Calculated properties

| Crystal | Symmetry | System | Method | Remark | Result |
|---|---|---|---|---|---|
| Sc₃Os₂Au | #123 | - | SCAN+rVV10 | - | calculated band gap 0.00 eV |
| MgLaNi₂Bi₂ | #164 | - | SevenNet-0 (machine-learned potential) | doubtful: it relaxed to a cell whose proportions differ from the given one's by over 8% | elastic constant C44 28.16 GPa; Poisson's ratio (Hill average) 0.358; longitudinal speed of sound in a polycrystal 3.300 km/s; transverse speed of sound in a polycrystal 1.550 km/s; elastic Debye temperature 183.4 K |
| Sc₆P₃TeSe₂ | #12 | - | DFT-PBEsol | - | bulk modulus 92 GPa |
| PbGe | #12 | under 2 GPa | TM | - | density of states within about 0.2 eV of the Fermi level 0.134 states/eV per atom |
| YAgS2 | P2/m | - | SevenNet-l3i5 (machine-learned potential) | - | volume 23.5 Å³/atom |
| RbCs₄AuP₂ | #166 | - | DFT-PBEsol | - | lowest optical phonon at the zone centre (negative if imaginary) 30.08 cm⁻¹ |
| CoInSi | #11 | +3% biaxial strain in (010), no Poisson relaxation | DFT-PBEsol | - | density of states within about 0.2 eV of the Fermi level 0.560 states/eV per atom; energy relative to the unstrained cell 24.17 meV/atom; mean in-plane stress, positive in tension 7.761 GPa |
| NbTiSi | #139 | - | OFR2 | - | density of states within about 0.4 eV of the Fermi level 0.644 states/eV per atom |
| V2AlC MAX phase | P63/mmc | -2% uniaxial strain along [11-20] | DFT-r2SCAN | - | lowest optical phonon at the zone centre (negative if imaginary) 111.8 cm⁻¹ |
| AgSiSb | R3m | - | vdW-DF3-opt2 | - | volume 28.4 Å³/atom |
| VWP₂ | #44 | - | DFT-HSE06 | - | density of states within about 0.2 eV of the Fermi level 0.372 states/eV per atom; mean Fermi velocity 4.996 10⁵ m/s |
| InSbTe2 | C2/m | - | DFT (LDA) | - | calculated band gap 0.00 eV |
| ordered Sn₀.₃Si₀.₇ | #119 | under biaxial strain of -1% in the (001) plane | DFT (LDA) | - | density of states within about 0.2 eV of the Fermi level 0.157 states/eV per atom; energy relative to the unstrained cell 1.913 meV/atom; mean in-plane stress, positive in tension -1.197 GPa |
| Ba4Mg4Cu3Ag | I4mm | - | PET-MAD-S 1.6 (machine-learned potential) | - | formation energy -0.09 eV/atom |
| Ba₂SeS₂ | #36 | - | DFT-PBEsol | - | volume 28.9 Å³/atom |
| ZnTe | F-43m | +1.5% shear strain between [001] and [110] | MACE-MPA-0 (machine-learned potential) | - | energy relative to the unstrained cell 0.602 meV/atom; shear stress 0.428 GPa |